Calculated properties

Task: estimate the B2GP-PLYP-D3(BJ)//ωB97X-D3(BJ) result for the electron-impact fragmentation of SiCl2(SH) gas into the positive ion SiCl2⁺ and the negative ion SH⁻ (remark: not checked against measurements).
Answer: thermochemical threshold energy at 0 K 9.35 eV

Q: What does r2SCAN+rVV10 with PBEsol's Born charges and ε∞ give for anatase TiO2 with 4 interstitial H and 1 Ti vacancy in 8 formula units (lowest arrangement found, stress-free, space group P1, the ideal anatase cell's axes a ≤ b, single domain at 0 K and fixed strain) (remark: this method missed its lab check)?
A: The permittivity between fields of ±1 MV/cm (along a) is 44.6, the polarization induced by 1 MV/cm (along a, in the stiffer sense) is 3.80 μC/cm², the energy density stored at 1 MV/cm (along a, in the stiffer sense) is 1.89 J/cm³, the polarization induced by 1 MV/cm (along a, in the softer sense) is 3.93 μC/cm² and the energy density stored at 1 MV/cm (along a, in the softer sense) is 1.96 J/cm³.

Task: estimate the r2SCAN+rVV10 result for a free-standing (101) slab of polar orthorhombic (Pca21) HfO2 with 8 cation layers (1×2 slab, polar c axis, 3 added F⁻ at the positive face and as many F on O sites at the negative face per 73 Å² cell) (remark: not checked against measurements).
Answer: effective coordination number in cation layer 7 (counted from the polarization's positive face) 6.4 and effective coordination number in cation layer 8 (counted from the polarization's positive face) 5.0

Q: What does scalar-relativistic r2SCAN give for the O + Mg system (two neutral atoms in free space) (lowest-lying state found, classical elastic scattering, repulsive part of the interaction, vs. relative kinetic energy) (remark: not checked against measurements)?
A: The momentum-transfer cross section (at 100 eV) is 1.85 Å², the momentum-transfer cross section (at 300 eV) is 0.927 Å², the momentum-transfer cross section (at 1000 eV) is 0.401 Å² and the momentum-transfer cross section (at 3000 eV) is 0.152 Å².

Task: estimate the PBE0-D3(BJ) result for gaseous GaH2(OMe).
Answer: dipole moment 1.14 D, HOMO energy -7.87 eV, calculated HOMO-LUMO gap 6.61 eV, zero-point energy 144.8 kJ/mol, standard entropy at 298 K 303 J/(mol K) and harmonic wavenumber of the strongest infrared band 623 cm-1

Task: estimate the RPBE//rev-vdW-DF2 result for Co(CH3CH(CH3)NCHCNCH(CH3)CH3)(iPr-dad) adsorbed on Si-terminated CoSi2(111) (iPr-dad: 1,4-diisopropyl-1,4-diazabutadiene) (remark: the same calculation in rev-vdW-DF2 missed its lab check; close to its periodic image, so may depend on the cell's size).
Answer: formation energy (against Co(s), CH4(g), NH3(g) and H2(g)) 19.14 eV

Q: What does r2SCAN+rVV10 give for a C atom (bonded to H and 2 O) of intact adsorbed HCOOH on bare Co(0001) surface (surface coverage 1.19 nm⁻²)?
A: The bond length C-H is 1.09 Å, the shortest bond length C-O is 1.23 Å, the longest bond length C-O is 1.30 Å and the height above the adsorbate-free surface's top heavy atom is 3.1 Å.

Task: estimate the LAK on r2SCAN geometries result for a Ga atom (neighbours O at 1.86, 1.86, 1.87 and 1.92 Å; H at 1.99 Å; nearest metal Zn at 2.89 Å; 1.99 Å from the defect) at interstitial H (charge 0; as H on metal; nearest metals Zn at 1.7 Å, Ga at 2.0 Å, In at 2.9 Å, In at 3.0 Å and Ga at 3.2 Å) in a-In–Ga–Zn–O with cation ratio In:Ga:Zn = 2:1:2 (remark: a learned potential made the glass; the structure isn't a minimum in HSE06; the isotropic part lacks core polarization; this form is never the stable one in HSE06).
Answer: isotropic ⁶⁹Ga hyperfine coupling -113 MHz, principal ⁶⁹Ga hyperfine value (smallest in size) -108 MHz, principal ⁶⁹Ga hyperfine value (middle in size) -115 MHz and principal ⁶⁹Ga hyperfine value (largest in size) -116 MHz

Task: estimate the rev-vdW-DF2//r2SCAN+rVV10 result for SiMe3(OEt) adsorbed on Si(100)-(2×1), with one OH and one H on each dimer, and every OH on the same side of the row (molecular adsorbate, areal density 0.85 nm⁻²) (remark: not checked against measurements).
Answer: adsorption energy (negative if bound) -0.71 eV

Task: estimate the r2SCAN meta-GGA result for (0001) cleavage with H occupying interstitial sites on the fracture plane in SiC (silicon carbide) (P63mc) (4H phase, planar H concentration 12.2 at./nm², i.e. 1 per primitive surface unit cell, electrically neutral cell, plane spacing d = 1.89 Å at the cut, Si termination facing C termination) (remark: not checked against measurements; the guests by themselves already part the crystal).
Answer: peak traction (in rigid separation) 0.59 GPa and relative change in the peak traction (from the pure crystal's) -99.0 %

Q: What does ωB97X-D3(BJ) give for gaseous GeHMe (name: hydrido(methyl)germanium)?
A: The Ge-H distance (center to ligand) is 1.594 Å, the Ge-C distance is 1.985 Å and the C-Ge-H angle is 94 degrees.

Q: What does PBEsol ΔSCF on r2SCAN+rVV10 geometries give for a surface Ti atom (bonded to 5 N, and to C of the adsorbate; level with the adsorbate-free surface's top heavy atom) beside the adsorbed product of the step Ru(dmbd)(CO)3 → Ru(dmbd)(CO)2* + CO* (dmbd = 2,3-dimethylbutadiene) on bare TiN(100) (coverage 0.86 per nm²) (remark: its lab check passed, but had no case like this; its calibration, in a metal, may not carry over; the product may have lower forms)?
A: The core-level Ti 2p3/2 binding energy (from the Fermi level, calibrated to one measured line) is 454.72 eV.